Computed values

| formula | symmetry | system | theory | remark | result |
|---|---|---|---|---|---|
| rhombohedral ordered Hf0.4Zr0.4Ti0.2N | R3m, rhombohedral | - | PBEsol | - | density of states N(E) averaged over approximately E_F ± 0.4 eV 0.324 states/eV per atom |
| γ-brass Au5Cd8 | - | Zn-for-Au substitution (Zn_Au) (13-fold site), 1 in 10 | PBE | doubtful | density of states N(E) averaged over approximately E_F ± 0.4 eV 0.183 states/eV per atom |
| monoclinic FeAl2B6 | C2/m, monoclinic | neutral B vacancy defect (v_B) (site 2 of 3), 27-atom cell | optB88-vdW | - | density of states N(E) averaged over approximately E_F ± 0.4 eV 0.308 states/eV per atom; spin polarization near E_F -11.21 %; net spin magnetization integrated over the cell 4.793 μB; maximum site-projected spin moment 1.798 μB |
| monoclinic PdAuSn8 | C2, monoclinic | Bi-for-Sn substitution (Bi_Sn) (site 2 of 2), 1 in 24 | PBEsol | - | density of states N(E) averaged over approximately E_F ± 0.4 eV 0.404 states/eV per atom |